Calculated properties

V₂MoSe₆ (P6̄m2, #187) (-1% uniaxial deformation along [112̄0]) was studied in r2SCAN+rVV10, where its net magnetic moment μ equals 0.22 μ_B/atom. Within DFT (r2SCAN), La₂FeIr₄Sn₃ (P4̄m2, #115) is found to have a net magnetic moment μ of 0.30 μ_B/atom. Ti₃Co₅Al₂ (P4/mmm, #123) was studied in LDA+SOC, where its net magnetic moment μ equals 0.10 μ_B/atom. Measurements on TaCo2Al (Fm-3m) find a saturation moment per atom of 0.375 μB (L2_1). TaCo2Al (Fm-3m) was studied in TM, where its net magnetic moment μ equals 0.50 μ_B/atom. Ni2PdAl (P4/mmm) was studied in DFT (r2SCAN), where its net magnetic moment μ equals 0.21 μ_B/atom. HfV₂SnS₈ (P2/m, #10) (FM ordering) was studied in rev-vdW-DF2, where its net magnetic moment μ equals 0.15 μ_B/atom. Within DFT (PBEsol), Ce₂Cu₂O₂TeS (Imma, #74) is found to have a net magnetic moment μ of 0.25 μ_B/atom. CrRh₄ (I4/m, #87) (biaxial ε∥ = -2%, (001) plane) was studied in MS-B86bl, where its net magnetic moment μ equals 0.37 μ_B/atom.